Computed values

Formula  Symmetry  System  Method  Remark  Result  experimental value
antiperovskite Ca$_3$SnN  -  -  r²SCAN  -  bulk modulus 58 GPa  -
monoclinic Cu$_{16}$Zn$_8$TiSi$_7$S$_{32}$  Cm, #8  no spin  r2SCANh  -  volume 18.1 Å³/atom  -
tetragonal CuInGeS$_4$  I$\bar{4}$, #82  -  r2SCAN+rVV10  -  bulk modulus 46 GPa  -
orthorhombic Ca$_2$Rh$_2$Al  Immm, #71  -  r²SCAN  -  formation energy -0.67 eV/atom  -
orthorhombic Mg$_2$ZnO$_3$  Immm, #71  -  r²SCAN  -  electronic permittivity by r2SCAN 3.51  -
orthorhombic Mg$_2$Au$_5$Al  Pbam, #55  -  r²SCAN  -  shear modulus 29 GPa; Young's modulus 80 GPa  -
(01$\bar{1}$2)-oriented trigonal Sc$_2$CoAgSn$_2$ surface  P3m1, #156  -  r2SCAN+rVV10  -  surface energy 1.36 J/m2  -
MgCN2  R-3m  -  HSEsol  -  formation energy -0.68 eV/atom  formation enthalpy -60.3 kcal/mol (298 K)
GeSb2S4  R-3m  -  HSE06+D3  -  formation energy -0.22 eV/atom  -
Nd7Se8  Fm-3m  -  r2SCAN+rVV10  -  bulk modulus 69 GPa  -
monoclinic Na$_3$ReN$_3$  P2$_1$/c, #14  compare: mixture  BEEF-vdW against the same mixture relaxed again  -  energy in BEEF-vdW above the mixture of its competing phases -32 meV per atom  -
tetragonal Nd$_2$Be$_2$SiO$_7$  P$\bar{4}$2$_1$m, #113  -  r²SCAN  -  depth of the self-trapped hole's level 1.80 eV; hole self-trapping energy 0.633 eV  -
(010)-oriented orthorhombic ZrGeTe$_4$ surface  Cmc2$_1$, #36  -  r2SCAN+rVV10  -  ionization potential 4.89 eV  -
(21$\bar{3}$1)-oriented rhombohedral Ba$_8$La$_{15}$SbO$_{32}$ surface  R$\bar{3}$m, #166  -  r²SCAN  perhaps lowered by a distortion  surface energy 0.86 J/m2  -
monoclinic IrO$_2$(OH)  C2/c, #15  -  r²SCAN  -  formation energy -0.81 eV/atom  -
(001)-oriented monoclinic Mn$_{24}$Ni$_5$ surface  C2, #5  -  r²SCAN  -  surface energy 1.46 J/m2  -
triclinic Rh$_3$BSb  P$\bar{1}$, #2  -  r²SCAN  -  density 10.46 g/cm³; energy above competing phases 4 meV/atom; cohesive energy 5.42 eV/atom; states at Fermi level 0.32 per eV per atom  -
orthorhombic GaAs$_3$O$_6$  Cmc2$_1$, #36  -  r2SCAN+U  -  formation energy -1.36 eV/atom  -
Gd4Si3S12  P21/c  (012) surface  r²SCAN  -  surface energy 0.48 J/m2  -
orthorhombic MgPtIn  Pnma, #62  -  r2SCAN+rVV10  -  bulk modulus 85 GPa  -
(001)-oriented tetragonal BaO$_2$ surface  -  -  band alignment in G0W0 (on r2SCAN's bands)  -  ionisation energy by G0W0 6.16 eV; electron affinity by G0W0 1.42 eV; barrier for holes from CdTe by G0W0 at the most stable face -0.14 eV; limiting barrier from CdTe by G0W0 -0.14 eV; barrier for electrons from CdTe by G0W0 at the most stable face 3.07 eV  -
Fe2Co  I4/mmm  -  r²SCAN  -  density 8.20 g/cm³; energy above competing phases -1 meV/atom; cohesive energy 4.85 eV/atom; states at Fermi level 0.31 per eV per atom  -
(001)-oriented tetragonal Y$_2$Ni$_2$In surface  P4/mbm, #127  no spin  r²SCAN  -  surface energy 1.45 J/m2  -
orthorhombic SrAuIn  Pnma, #62  -  PBEsol  -  formation energy -0.67 eV/atom  -